When the reaction of the OH⁻ anion with GeH2(SiH3)–SiH3 (model compound for SiGe) that cleaves the Ge–Si linkage in water (without additional explicit water molecules, etchant 1 mol L⁻¹, direct path (no adduct)) is calculated with ωB97M-V/C-PCM//B3LYP-D4 (remark: this method missed its lab check; with so few waters the separated reactants lie too high, so the etchant seems too reactive), the Gibbs energy of the reactant complex relative to the separated reactants (25 °C) is 19.8 kJ/mol, the Gibbs energy of the intermediate relative to the separated reactants (with the bond broken and a new group on the center, 25 °C) is 20.6 kJ/mol, the Gibbs energy of the second transition state relative to the separated reactants (H transfer, 25 °C) is 54.1 kJ/mol and the Gibbs energy of the product complex relative to the separated reactants (25 °C) is 6.2 kJ/mol.
We ran PBE0-D3(BJ)/SMD//B3LYP-D4 on the aqueous cleavage of the Si-O bond of SiH(OSiH3)2-OSiH3 (a cluster model of hydrogen silsesquioxane) by HF2⁻ (3 further explicit waters, etchant at 1 mol/L, associative path) (remark: this method missed its lab check) and found that its Gibbs energy of the reactant complex relative to the separated reactants (25 °C) is 42.1 kJ/mol, its Gibbs energy of the first intermediate relative to the separated reactants (adduct, 25 °C) is 45.2 kJ/mol, its Gibbs energy of the second transition state relative to the separated reactants (2 H transfers, 25 °C) is 56.8 kJ/mol, its Gibbs energy of the second intermediate relative to the separated reactants (adduct, 25 °C) is 48.2 kJ/mol, its Gibbs energy of the third intermediate relative to the separated reactants (adduct, 25 °C) is 51.5 kJ/mol and its Gibbs energy of the third transition state relative to the separated reactants (Si-O breaks, 25 °C) is 55.4 kJ/mol.
When aqueous peracetic acid oxidation of Si–H in Si(SiH3)F2-H with HF present, a cluster model of Si (+3 explicit H2O, [preassociated etchant] = 1 M, stepwise oxidation) is calculated with LC-ωPBE-D3(BJ)/SMD//B3LYP-D4 (remark: this method missed its lab check), the Gibbs energy of the reactant complex relative to the separated reactants (25 °C) is 20.2 kJ/mol, the Gibbs energy of the intermediate relative to the separated reactants (adduct, 25 °C) is 35.8 kJ/mol, the Gibbs energy of the second transition state relative to the separated reactants (H-O forms, Si-H breaks, O-O breaks and H transfer, 25 °C) is 91.1 kJ/mol and the Gibbs energy of the product complex relative to the separated reactants (25 °C) is -445.5 kJ/mol.
We ran r2SCAN-D4/SMD//B3LYP-D4 on the aqueous oxidation of the Si-H bond of Si-H at a corner of a ten-atom cage cut from silicon and capped with H, as on a (111) face (a cluster model of silicon) by H2O2 with NH3 (+3 explicit H2O, [preassociated etchant] = 1 M, stepwise oxidation) (remark: this method missed its lab check) and found that its Gibbs energy of the reactant complex relative to the separated reactants (25 °C) is 26.4 kJ/mol, its Gibbs energy of the first transition state relative to the separated reactants (Si-O forms, 25 °C) is 59.3 kJ/mol, its Gibbs energy of the intermediate relative to the separated reactants (adduct, 25 °C) is 52.9 kJ/mol, its Gibbs energy of the second transition state relative to the separated reactants (H-O forms, Si-H breaks, O-O breaks and H transfer, 25 °C) is 66.7 kJ/mol and its Gibbs energy of the product complex relative to the separated reactants (25 °C) is -384.4 kJ/mol.
We ran ωB97M-V/C-PCM//B3LYP-D4 on aqueous Ti-O scission with F⁻ as the etching species (Ti(OH)3-OTi(OH)3 cluster for TiO2) (with 1 additional explicit H₂O, etchant 1 mol/L, path beginning with the incoming ligand binding to the metal) (remark: this method missed its lab check; includes the metal's uptake of water; the metal may hold too few waters; with so few waters the separated reactants lie too high, so the etchant seems too reactive; forms with a further bridge, which can be much lower, were left out) and found that its Gibbs energy of the reactant complex relative to the separated reactants (25 °C) is -34.5 kJ/mol, its Gibbs energy of the first transition state relative to the separated reactants (Ti-F forms, 25 °C) is -22.7 kJ/mol, its Gibbs energy of the intermediate relative to the separated reactants (with the bond whole and a new group other than water on the metal, 25 °C) is -61.2 kJ/mol, its Gibbs energy of the second transition state relative to the separated reactants (Ti-O breaks, 25 °C) is -22.4 kJ/mol and its Gibbs energy of the product complex relative to the separated reactants (25 °C) is -28.1 kJ/mol.
When the aqueous cleavage of the Al-P bond of Al(OH)2(H2O)-PH2 (a cluster model of AlP) by acid hydrolysis with H3O⁺ (3 further explicit waters, etchant at 1 mol/L, hydrolysis) is calculated with ωB97M-V/SMD//B3LYP-D4 (remark: this method missed its lab check; includes the metal's uptake of water; the metal may hold too few waters), the Gibbs energy of the reactant complex relative to the separated reactants (25 °C) is -7.6 kJ/mol, the Gibbs energy of the first transition state relative to the separated reactants (2 H transfers, 25 °C) is 33.3 kJ/mol, the Gibbs energy of the intermediate relative to the separated reactants (with the bond whole and no new group other than water on the metal, 25 °C) is -60.7 kJ/mol and the Gibbs energy of the product complex relative to the separated reactants (25 °C) is -83.9 kJ/mol.
When the oxidation by aqueous H2SO5 of the Si-Si bond at a (100)-like SiF2-Si edge site of the H-terminated Si10 cage model of silicon (+3 explicit H2O, [preassociated etchant] = 1 M, stepwise oxidation) is calculated with LC-ωPBE-D3(BJ)/SMD//B3LYP-D4 (remark: this method missed its lab check), the Gibbs energy of the reactant complex relative to the separated reactants (25 °C) is 28.3 kJ/mol, the Gibbs energy of the first transition state relative to the separated reactants (Si-O forms and H transfer, 25 °C) is 71.4 kJ/mol, the Gibbs energy of the intermediate relative to the separated reactants (adduct, 25 °C) is 68.7 kJ/mol, the Gibbs energy of the second transition state relative to the separated reactants (Si-O forms, Si-Si breaks, O-O breaks and H transfer, 25 °C) is 95.6 kJ/mol and the Gibbs energy of the product complex relative to the separated reactants (25 °C) is -496.1 kJ/mol.
When the NH3-aided aqueous reaction of water with the SnO2 model cluster Sn(OH)3-OSn(OH)3 that breaks the Sn–O bond (3 additional explicit water molecules, 1 M etchant, hydrolysis) is calculated with ωB97M-V/SMD//B3LYP-D4 (remark: this method missed its lab check; includes the metal's uptake of water; the metal may hold too few waters; forms with a further bridge, which can be much lower, were left out), the Gibbs energy of the reactant complex relative to the separated reactants (25 °C) is -126.1 kJ/mol, the Gibbs energy of the transition state relative to the separated reactants (Sn-O breaks, 25 °C) is -78.9 kJ/mol and the Gibbs energy of the product complex relative to the separated reactants (25 °C) is -82.7 kJ/mol.